monoclinic TaNbO₅ in Cm, (010) face, 5.8 Å film by PBEsol → electron affinity 3.77 eV
HfSn2S5Se in Cm, sheet, 1 layer by vdW-DF-cx → electron affinity 5.70 eV
trigonal ZrSSe in P-3m1, isolated sheet, 1 layer by revPBE → electron affinity 5.55 eV
Pb6SeTe5 in P-3m1, (10-10) surface, 11.7 Å film by PBEsol → electron affinity 4.16 eV
orthorhombic ordered GeS₀.₅Se₀.₅ in Pmc2₁, isolated sheet, 1 layer by PBEsol → electron affinity 3.46 eV
tetragonal CdIn₂Se₄ in I-42m, (101) face, 10.6 Å film by PBE → electron affinity 4.74 eV
1T-SnSe₂, isolated sheet, 2 layers by r²SCAN+rVV10 → electron affinity 5.36 eV; vs measured: SnSe2 (P-3m1): electron affinity = 5.18 eV (n-type)
trigonal Zn₂PBr in P3m1, isolated sheet, 2 layers by r²SCAN+D3(BJ) → electron affinity 3.76 eV